First-principles data

r2SCAN+rVV10//rev-vdW-DF2 run on AlCl-covered Mo(111), 1.2 nm² surface supercell (remark: not checked against measurements) finished: average adsorption energy per adsorbate at a coverage of 2.5 nm⁻² (negative if bound) = -4.19 eV, average adsorption energy per adsorbate at a coverage of 3.3 nm⁻² (negative if bound) = -4.20 eV, average adsorption energy per adsorbate at a coverage of 4.2 nm⁻² (negative if bound) = -4.15 eV, average adsorption energy per adsorbate at a coverage of 5.0 nm⁻² (negative if bound) = -4.07 eV, average adsorption energy per adsorbate at a coverage of 5.8 nm⁻² (negative if bound) = -4.01 eV, average adsorption energy per adsorbate at a coverage of 7.5 nm⁻² (negative if bound) = -3.82 eV
optB88-vdW//rev-vdW-DF2 run on an adlayer of chd on Ir(211), 1.09 nm² cell, chd: 1,3-cyclohexadiene (remark: not checked against measurements; a forced packing, past saturation) finished: average adsorption energy per adsorbate at a coverage of 3.7 nm⁻² (negative if bound) = -1.69 eV
r2SCAN+rVV10//rev-vdW-DF2 run on CH3/δ-Ni2Si(100), Ni-terminated surface (lattice constants c > a > b), 1.05 nm² surface supercell (remark: not checked against measurements; the surface itself rearranges; at best metastable in rev-vdW-DF2; may be far too high, as forms that rebuild the surface were set aside) finished: average adsorption energy per adsorbate at a coverage of 12.4 nm⁻² (negative if bound) = -1.19 eV
rev-vdW-DF2 run on Al-terminated γ-TiAl(110) bearing an AlF adlayer, 1.37 nm² surface supercell (remark: not checked against measurements) finished: average adsorption energy per adsorbate at a coverage of 0.7 nm⁻² (negative if bound) = -2.10 eV, average adsorption energy per adsorbate at a coverage of 2.2 nm⁻² (negative if bound) = -2.05 eV, average adsorption energy per adsorbate at a coverage of 4.4 nm⁻² (negative if bound) = -2.08 eV, average adsorption energy per adsorbate at a coverage of 8.8 nm⁻² (negative if bound) = -2.07 eV, average adsorption energy per adsorbate at a coverage of 9.5 nm⁻² (negative if bound) = -2.06 eV
r2SCAN+rVV10//rev-vdW-DF2 run on adlayer of CO on the Al-terminated (110) surface of Al3Ti, 1.4 nm² surface supercell (remark: not checked against measurements; the surface itself rearranges) finished: average adsorption energy per adsorbate at a coverage of 6.4 nm⁻² (negative if bound) = -1.10 eV, average adsorption energy per adsorbate at a coverage of 8.6 nm⁻² (negative if bound) = -1.05 eV
RPBE//rev-vdW-DF2 run on CO-covered Al/Rh-terminated RhAl(110), 1.01 nm² surface supercell (remark: not checked against measurements; a forced packing, past saturation) finished: average adsorption energy per adsorbate at a coverage of 12.9 nm⁻² (negative if bound) = -0.42 eV, average adsorption energy per adsorbate at a coverage of 13.8 nm⁻² (negative if bound) = -0.25 eV, average adsorption energy per adsorbate at a coverage of 15.8 nm⁻² (negative if bound) = 0.02 eV
RPBE//rev-vdW-DF2 run on NO-covered Al/Ni-terminated NiAl(110), 0.94 nm² surface supercell (remark: not checked against measurements; the surface itself rearranges) finished: average adsorption energy per adsorbate at a coverage of 8.5 nm⁻² (negative if bound) = -0.82 eV
r2SCAN+rVV10//rev-vdW-DF2 run on an adlayer of CH3 on Ru(0001), 1.02 nm² cell finished: average adsorption energy per adsorbate at a coverage of 8.8 nm⁻² (negative if bound) = -2.06 eV, average adsorption energy per adsorbate at a coverage of 9.8 nm⁻² (negative if bound) = -1.91 eV, average adsorption energy per adsorbate at a coverage of 11.8 nm⁻² (negative if bound) = -1.57 eV
r2SCAN+rVV10//rev-vdW-DF2 run on NH3-covered Si-terminated MnP-type RhSi(011) (cell setting b < a < c), 1.58 nm² surface supercell (remark: not checked against measurements; at best metastable in rev-vdW-DF2) finished: average adsorption energy per adsorbate at a coverage of 5.1 nm⁻² (negative if bound) = -0.77 eV
r2SCAN+rVV10//rev-vdW-DF2 run on an adlayer of CH3 on Al/Co-terminated CoAl(110), 0.91 nm² cell (remark: not checked against measurements; a forced packing, past saturation; the energy of spin polarization is rev-vdW-DF2's; the program warned about an electronic state; the slab's lower magnetic state isn't used) finished: average adsorption energy per adsorbate at a coverage of 12.1 nm⁻² (negative if bound) = -1.24 eV
rev-vdW-DF2 run on adsorbed layer of 1,3-C6H8 on Rh(211), 1.07 nm² cell, chd: 1,3-cyclohexadiene (remark: not checked against measurements) finished: average adsorption energy per adsorbate at a coverage of 0.9 nm⁻² (negative if bound) = -2.94 eV, average adsorption energy per adsorbate at a coverage of 1.9 nm⁻² (negative if bound) = -2.91 eV, average adsorption energy per adsorbate at a coverage of 2.8 nm⁻² (negative if bound) = -2.17 eV, average adsorption energy per adsorbate at a coverage of 3.7 nm⁻² (negative if bound) = -1.55 eV
rev-vdW-DF2 run on CO adlayer on the Mo/Si-terminated (110) surface of tetragonal MoSi2, 1.25 nm² surface supercell (remark: not checked against measurements) finished: average adsorption energy per adsorbate at a coverage of 0.8 nm⁻² (negative if bound) = -2.03 eV, average adsorption energy per adsorbate at a coverage of 2.4 nm⁻² (negative if bound) = -2.04 eV, average adsorption energy per adsorbate at a coverage of 5.6 nm⁻² (negative if bound) = -2.08 eV, average adsorption energy per adsorbate at a coverage of 6.4 nm⁻² (negative if bound) = -1.89 eV, average adsorption energy per adsorbate at a coverage of 8.0 nm⁻² (negative if bound) = -1.59 eV, average adsorption energy per adsorbate at a coverage of 11.2 nm⁻² (negative if bound) = -1.19 eV
r2SCAN+rVV10//rev-vdW-DF2 run on AlCl-covered Ni(111), 0.85 nm² surface supercell (remark: not checked against measurements; lies above a mixture of thinner and denser layers in rev-vdW-DF2) finished: average adsorption energy per adsorbate at a coverage of 2.4 nm⁻² (negative if bound) = -3.35 eV
RPBE//rev-vdW-DF2 run on an adlayer of N(CH3)3 on Al-terminated Al3Ta(110), 1.4 nm² cell (remark: not checked against measurements) finished: average adsorption energy per adsorbate at a coverage of 0.7 nm⁻² (negative if bound) = -0.29 eV, average adsorption energy per adsorbate at a coverage of 1.4 nm⁻² (negative if bound) = -0.22 eV, average adsorption energy per adsorbate at a coverage of 2.2 nm⁻² (negative if bound) = -0.13 eV, average adsorption energy per adsorbate at a coverage of 2.9 nm⁻² (negative if bound) = 0.13 eV
RPBE//rev-vdW-DF2 run on NH3-covered Co/Si-terminated CoSi2(110), 1.21 nm² surface supercell (remark: not checked against measurements) finished: average adsorption energy per adsorbate at a coverage of 0.8 nm⁻² (negative if bound) = -0.65 eV, average adsorption energy per adsorbate at a coverage of 3.3 nm⁻² (negative if bound) = -0.43 eV, average adsorption energy per adsorbate at a coverage of 4.9 nm⁻² (negative if bound) = -0.25 eV
RPBE//rev-vdW-DF2 run on an adlayer of NO on Si-terminated TaSi2(10-12), 1.53 nm² cell (remark: not checked against measurements; the surface itself rearranges; at best metastable in rev-vdW-DF2; lies above a mixture of thinner and denser layers in rev-vdW-DF2) finished: average adsorption energy per adsorbate at a coverage of 8.5 nm⁻² (negative if bound) = -1.24 eV